First-principles data

Formula, Symmetry, Case, Theory, Remark, Result
zinc-blende AlAs, F-43m, "interstitial B, charge +1", PBEsol, "from a small supercell, whose images affect the defect strongly; rough, as a distortion around the defect is nearly unstable; rough, as it relaxed to another structure than r2SCAN's; that move may be an artifact of one k-point", on-site spring constant k_min of boron in the most compliant direction 2.8 eV/Å²; intermediate principal on-site spring constant k_mid of boron 2.8 eV/Å²; on-site IFC of B (stiffest axis) 25.0 eV/Å²
the gas-phase dissociative ionization e⁻ + GaH2Ph → GaHPh⁺ + H + 2 e⁻, -, -, ωB97M-V//ωB97X-D3(BJ), not checked against measurements, thermochemical threshold at 0 K 9.70 eV
low quartz (O₂Si), -, "Au at an interstitial site (Auᵢ), charge 0, spin 1/2, about C1 symmetry, nucleus: Si with 4 O at 1.62 to 1.71 Å and 1 Au at 2.42 Å, 2.42 Å from the atom with the most spin", HSE06, this charge is never the stable one; the isotropic part lacks core polarization, isotropic part of the ²⁹Si hyperfine tensor -53.6 MHz; axial spin-dipolar term b of the ²⁹Si A-tensor (A∥ = a_iso + 2b) -7.44 MHz
α-AlF₃, R3̄c, "Zn at an interstitial site (Znᵢ), optimal growth conditions for doping, Zn at 0 eV on a chemical-potential scale where the pure element is 0", r2SCAN with HSE06 band edges, a lower state may be missing; not checked against measurements, defect formation energy of the +1 charge state for E_F at the valence band edge -2.29 eV; defect formation energy of the 0 charge state for E_F at the valence band edge 5.00 eV
CuAu-I ordered InGaAs2, P-4m2, "Pt on Ga's site, net spin 0 μB at charge +1 and 1 μB at charge 0", HISS, "the spin is unsure; from an extrapolated curve; such barriers missed their lab check, and real ones can be far lower", "classical thermal barrier for electron capture from the 1D configuration-coordinate model, starting charge state +1 0.92 eV"
interstitial oxygen in amorphous indium gallium oxide (In:Ga = 3:1), -, "site geometry at q = 0: peroxide, O(1)–Ga 2.04 Å, O(1)–In 2.14 Å, O(2)–In 2.16, 2.32, 2.40 Å", HSE06, "a learned potential made the glass; not checked against measurements, and a related check on crystals missed; the RPA puts such levels lower in energy; one site in one model", (0/2-) charge transition level below the CBM 0.46 eV
"thermal ALD of TiAl on Al-terminated γ-TiAl(110) from TiCpCl3, then AlH(CH3)2", -, "doses: 10 Pa for 2 s then 100 Pa for 10 s, with 5 s purges", a mean-field microkinetic model on optB88-vdW//rev-vdW-DF2 (worse than guessing on published processes), "this model missed its lab check; the model has no sink for the precursor's carbon, so any that stays limits growth; no growth of TiAl, with solid TiC favoured; that may be false, as this functional puts deposition too far uphill", net Al GPC at 100 °C 0.00 atoms/nm²; net Ti GPC at 100 °C 0.00 atoms/nm²
Si(111) with one H on each top Si atom, -, "etch step (*Si)3SiH + H2O(g) + NH3(g) → (*Si)3Si(OH) + H2(g) + NH3(g) (H2O replacing H, with NH3 as the proton's relay), A = 1.15 nm² per surface cell", ωB97M-V//r2SCAN+rVV10 with a CCSD(T) cluster correction, r2SCAN+rVV10 missed its lab check on barriers; a higher saddle may lie on the way; the saddle covers only part of the step, "E(TS) − E(adsorbed state) 1.11 eV; E_TS − E_separated reactants 0.60 eV; barrier for the reverse step, starting from the adsorbed products 1.36 eV"
cubic CdMg₃Te₄, P4̄3m, "Mn atom occupying a Cd lattice site (Mn_Cd), ordered alloy", DD-RSH-CAM, this method missed its lab check, only stable charge state 0.00 e
the gas-phase reaction Ga(tBu)Cl2 → GaHCl2 + Me2C=CH2, -, -, ωB97M-V//PBE0-D3(BJ), this method missed its lab check, "enthalpy of activation at 298 K (one step) 196.9 kJ/mol; one-step free-energy barrier, ΔG‡, at T = 298 K and p = 1 bar 202 kJ/mol; one-step free-energy barrier, ΔG‡, at T = 500 K and p = 1 bar 204 kJ/mol; one-step free-energy barrier, ΔG‡, at T = 700 K and p = 1 bar 207 kJ/mol"
"polar orthorhombic (Pca21) ZrO2 with Y on 6.25% of the cation sites, Gd on 6.25% of the cation sites and compensating vacancies on 3.12% of the O sites", -, "stress-free, one quasi-random Zr28Y2Gd2O62 cell, single domain, axis 1 the long one and 3 along the polarization as counted from fluorite", HSE06, not checked against measurements; a more distorted form of the stress-free polar phase is lower, elastic stiffness constant C44 72 GPa; elastic stiffness constant C55 62 GPa; elastic stiffness constant C66 96 GPa
gaseous TaS2, -, name: tantalum disulfide, ωB97M-V//ωB97X-D3(BJ), -, cation relaxation energy (E_relaxed − E_neutral geometry) -0.06 eV
"tetragonal P42/nmc phase of HfO₂ with Al (12.5% of cation sites) and Ti (6.25% of cation sites), charge-balanced by vacancies on 3.12% of the O sublattice", -, "fully relaxed, single Hf₂₆Al₄Ti₂O₆₂ SQS", r2SCAN, "not checked against measurements; the tetragonal cell is distorted, and is tetragonal only on average", smallest pseudocubic lattice constant 5.026 Å; median of the three pseudocubic lattice parameters 5.032 Å; largest of the three pseudocubic cell lengths 5.180 Å
monoclinic (P21/c) ZrO2 with La on 6.25% of the cation sites and compensating vacancies on 1.56% of the O sites, -, "clamped to the polar phase's (001) plane at -2% biaxial strain, in its own lowest orientation, one quasi-random Zr30La2O63 cell", HSE06 on r2SCAN+rVV10 geometries, not checked against measurements, theoretical band gap (counting any defect levels) 5.1 eV
tetragonal (P42/nmc) Hf0.5Zr0.5O2 with Ge on 6.25% of the cation sites and uncompensated vacancies on 1.56% of the O sites, -, "stress-free, one quasi-random Hf15Zr15Ge2O63 cell", LDA, the same calculation in r2SCAN+rVV10 missed its lab check; functionals disagree widely, "mean static dielectric constant at fixed strain 41.9; smallest principal value of ε_r^S (static) 21.5; ε_2^S (static, ε_1^S ≤ ε_2^S ≤ ε_3^S, principal values) 49.1; maximum principal value of the clamped static dielectric tensor (constant strain) 55.0"
orthorhombic BCoRe, Pnma, "relaxed using the r2SCAN functional, b the shortest axis and c the longest", r2SCAN, -, "specific Sharvin conductance, (111) plane 0.651 ×10¹⁵ S/m²"